Au3Ta on a-HfSiO4 | DFT (r2SCAN) (remark: a learned potential made the glass; this method failed a lab check: effective work function on HfO₂) | Φm,eff 4.557 eV
crystalline Ti3AlN4 on a-HfSiO4, interfacial oxygen 7 nm⁻² | DFT (r2SCAN) (remark: a learned potential made the glass; this method failed its lab check) | Φm,eff 5.642 eV
crystalline Zr3AlC4 on a-HfSiO4, interfacial oxygen 7 nm⁻² | DFT (r2SCAN) (remark: a learned potential made the glass; this method failed its lab check) | Φm,eff 3.938 eV
crystalline AlHf on a-Al2O3 | DFT (r2SCAN) (remark: a learned potential made the glass; this method failed its lab check) | Φm,eff 3.532 eV
crystalline W3Os on a-HfO2, interfacial oxygen 2 nm⁻² | DFT (r2SCAN) (remark: a learned potential made the glass; this method failed its lab check) | Φm,eff 4.244 eV
crystalline MoNi on a-HfO2 | DFT (r2SCAN) (remark: a learned potential made the glass; this method failed its lab check) | Φm,eff 4.220 eV
crystalline Ti on a-Al2O3, interfacial oxygen 4.5 nm⁻² | DFT (r2SCAN) (remark: a learned potential made the glass; this method failed its lab check) | Φm,eff 3.673 eV
crystalline HfC on amorphous HfSiO4 with 7 O/nm² between them | DFT (r2SCAN) (remark: a learned potential made the glass; this method failed its lab check) | Φm,eff 4.047 eV